DFT results

Q: What does r2SCAN ΔSCF give for a Tc$_\text{Zr}$ center in m-O$_{2}$Zr (charge +3, atom: Zr with 7 O at 2.04 to 2.34 Å, 4.0 Å from the defect) (remark: such values missed their lab check, which had only other elements)?
A: The Zr 3d BE shift vs. pristine crystal is 0.69 eV, the initial-state term of ΔE$_{B}$(Zr 3d) (defective minus perfect crystal) is 0.71 eV and the final-state contribution to the Zr 3d core-level shift relative to the perfect crystal is -0.02 eV.

Q: What does r2SCAN ΔSCF on HSE06 geometries give for a Zr atom (bonded to 1 H at 2.05 Å and 6 O at 2.05 to 2.42 Å; bonded to the added H; 1.4 Å into the orthorhombic Hf0.5Zr0.5O2 from the interface) at an O vacancy with added H (charge +1; 0.4 Å into the orthorhombic Hf0.5Zr0.5O2 from the interface) in a stack of layer of (100)-oriented o-Hf$_{0.5}$Zr$_{0.5}$O$_{2}$ with an amorphous SiO$_{2}$ underlayer (remark: atoms' shifts narrowly missed their lab check; one small model of the interface; the alloy is an ordered stand-in; includes a wider rearrangement of the stack)?
A: The Zr 3d BE shift with respect to the mean line of pristine o-Hf$_{0.5}$Zr$_{0.5}$O$_{2}$ is 0.59 eV.